1. Zr2NbNiSi4 [Pm]: GGA-PBE avg. distance from Zr to its 8 NNs 2.830 Å